We ran LDA on substitutional scandium on the zirconium site in monoclinic ZrGe$_{2}$N$_{4}$ (space group Cc) (sublattice concentration 1/4) and found that its theoretical energy of the lowest unoccupied state relative to the highest occupied state is 0.000 eV.

We ran HSE on a neutral aluminum interstitial in orthorhombic In$_{4}$AlP$_{4}$Sb (space group Imm2) (supercell size: 30 atoms) and found that its theoretical energy of the lowest unoccupied state relative to the highest occupied state is 0.000 eV.

We ran HISS on a neutral V-on-Ag antisite in KAg2FeV2O8 (space group P-3) (42-atom cell) (remark: not the ground state) and found that its theoretical energy of the lowest unoccupied state relative to the highest occupied state is 0.135 eV, its net μ$_{spin}$ per cell is 15 μ_B and its highest spin magnetic moment among all atomic sites is 3.826 μ_B.

We ran HSE on a neutral gallium-on-arsenic antisite defect (site 2 of 8) in monoclinic In$_{4}$Ga$_{3}$AlAs$_{8}$ (space group Pm) (supercell size: 32 atoms) and found that its theoretical energy of the lowest unoccupied state relative to the highest occupied state is 0.000 eV.

When substitutional tellurium on the selenium site (site 7 of 7) in triclinic Sn$_{3}$PtSSe$_{7}$ (space group P1) (sublattice concentration 1/14) is calculated with rev-vdW-DF2, the theoretical energy of the lowest unoccupied state relative to the highest occupied state is 0.173 eV.

We ran HSE on substitutional chlorine on the sulfur site (site 1 of 3) in hexagonal La$_{3}$NiInS$_{7}$ (space group P6$_{3}$) (sublattice concentration 1/14) (remark: not the ground state) and found that its theoretical energy of the lowest unoccupied state relative to the highest occupied state is 1.199 eV, its net μ$_{spin}$ per cell is 3 μ_B and its highest spin magnetic moment among all atomic sites is 1.515 μ_B.

When CuInSi2O6 (space group R3) is calculated with HSE, the theoretical energy of the lowest unoccupied state relative to the highest occupied state is 2.112 eV.

We ran PBE0 on Sb on the Ni site in monoclinic La2NiRuO6 (lanthanum nickel ruthenium oxide) (space group P21/c, no. 14) (1 in 4) (remark: doubtful: the k-mesh, or the interpolation on it, may be too coarse) and found that its theoretical energy of the lowest unoccupied state relative to the highest occupied state is 0.609 eV.

When Te substituting for Ti in tetragonal SrTiO3 (space group I4/mcm) (1 in 8) is calculated with DSH, the theoretical energy of the lowest unoccupied state relative to the highest occupied state is 1.789 eV.

When W substituting for Al (next to 1 N) in Al6C3N2 (space group R-3m) (1 in 24) is calculated with r²SCAN, the theoretical energy of the lowest unoccupied state relative to the highest occupied state is 0.000 eV.

We ran HSE on trigonal Hg$_{3}$SeTe$_{2}$ (space group P3m1) and found that its theoretical energy of the lowest unoccupied state relative to the highest occupied state is 0.000 eV.

When substitutional germanium on the arsenic site (site 2 of 2) in trigonal In$_{6}$PAs$_{2}$Sb$_{3}$ (space group P3m1) (sublattice concentration 1/6) is calculated with r²SCAN+SOC, the theoretical energy of the lowest unoccupied state relative to the highest occupied state is 0.000 eV.

When Cu substituting for Au in Zr3Au2Al (space group Fd-3m) (1 in 8) is calculated with HSE, the theoretical energy of the lowest unoccupied state relative to the highest occupied state is 0.000 eV.

When tetragonal Cu$_{2}$ZnSnS$_{4}$ (space group I-4) is calculated with LDA, the theoretical energy of the lowest unoccupied state relative to the highest occupied state is 0.277 eV.

When chalcopyrite CdSnAs2 (space group I-42d) is calculated with AM05+U (remark: doubtful: the k-points may have missed a band edge, or a crossing of bands), the theoretical energy of the lowest unoccupied state relative to the highest occupied state is 0.019 eV.

We ran MS0 on a neutral tellurium-on-sulfur antisite defect in hexagonal InGaSTe (space group P-6m2) (supercell size: 32 atoms) and found that its theoretical energy of the lowest unoccupied state relative to the highest occupied state is 0.000 eV.

We ran r²SCAN on C substituting for N (4-fold site) in LaTaN2O (space group P21/m) (1 in 12) and found that its theoretical energy of the lowest unoccupied state relative to the highest occupied state is 0.909 eV.

When substitutional sulfur on the selenium site in tetradymite-type Sb$_{2}$SeTe$_{2}$ (sublattice concentration 1/13) is calculated with LDA, the theoretical energy of the lowest unoccupied state relative to the highest occupied state is 0.022 eV.

When a neutral bromine interstitial in monoclinic RbVOBr$_{4}$ (space group C2) (supercell size: 28 atoms) is calculated with HISS, the theoretical energy of the lowest unoccupied state relative to the highest occupied state is 2.062 eV and the net μ$_{spin}$ per cell is 1 μ_B.

We ran HISS on a neutral vacant oxygen site (site 2 of 5) in monoclinic Ca$_{2}$CrPO$_{7}$ (space group Cm) (supercell size: 33 atoms) and found that its theoretical energy of the lowest unoccupied state relative to the highest occupied state is 3.163 eV, its net μ$_{spin}$ per cell is 3 μ_B and its highest spin magnetic moment among all atomic sites is 1.125 μ_B.

When substitutional arsenic on the tellurium site (site 3 of 3) in monoclinic In$_{4}$Ga$_{4}$Se$_{5}$Te$_{3}$ (space group Pm) (sublattice concentration 1/6) is calculated with rVV10, the theoretical energy of the lowest unoccupied state relative to the highest occupied state is 0.000 eV.

When a neutral antimony-on-aluminum antisite defect (site 2 of 3) in triclinic In$_{2}$Ga$_{2}$Al$_{3}$Sb$_{7}$ (space group P1) (supercell size: 28 atoms) is calculated with r²SCAN+D3(BJ)-ATM, the theoretical energy of the lowest unoccupied state relative to the highest occupied state is 0.076 eV.

We ran HSE on substitutional aluminum on the copper site in velikite (Cu$_{2}$HgSnS$_{4}$) (sublattice concentration 1/8) and found that its theoretical energy of the lowest unoccupied state relative to the highest occupied state is 0.000 eV.

We ran LDA on Si substituting for Zn in wurtzite ZnS (space group P63mc) (1 in 18) and found that its theoretical energy of the lowest unoccupied state relative to the highest occupied state is 0.865 eV.

When substitutional bismuth on the titanium site in a sheet of HfTi$_{2}$Te$_{6}$ (sublattice concentration 1/8) is calculated with HSE, the theoretical energy of the lowest unoccupied state relative to the highest occupied state is 0.000 eV.

We ran DD-RSH-CAM on substitutional sulfur on the chlorine site in rhombohedral YOCl (space group R-3m) (sublattice concentration 1/8) and found that its theoretical energy of the lowest unoccupied state relative to the highest occupied state is 3.252 eV and its net μ$_{spin}$ per cell is 1 μ_B.

When a neutral vacant hydrogen site in rhombohedral Ba$_{4}$N$_{2}$HBr (space group R-3m) (supercell size: 32 atoms) is calculated with GGA-PBEsol, the theoretical energy of the lowest unoccupied state relative to the highest occupied state is 0.048 eV.

When a neutral zirconium-on-vanadium antisite defect in monoclinic ZrVO$_{4}$ (space group P2/c) (supercell size: 24 atoms) is calculated with HSE, the theoretical energy of the lowest unoccupied state relative to the highest occupied state is 2.554 eV, the net μ$_{spin}$ per cell is 3 μ_B and the highest spin magnetic moment among all atomic sites is 0.840 μ_B.

We ran HSE on zinc-blende HgSe (space group F-43m) and found that its theoretical energy of the lowest unoccupied state relative to the highest occupied state is 0.199 eV.

We ran HSE on a neutral vacant strontium site in hexagonal SrAuAs (space group P6$_{3}$/mmc) (supercell size: 24 atoms) and found that its theoretical energy of the lowest unoccupied state relative to the highest occupied state is 0.000 eV.

When a neutral Ga vacancy in In2Ga2AlAs5 (space group I-4m2) (30-atom cell) is calculated with LDA, the theoretical energy of the lowest unoccupied state relative to the highest occupied state is 0.000 eV.

When substitutional germanium on the phosphorus site in tetragonal In$_{4}$PAs$_{2}$Sb (space group P-4m2) (sublattice concentration 1/4) is calculated with GGA-PBEsol, the theoretical energy of the lowest unoccupied state relative to the highest occupied state is 0.000 eV.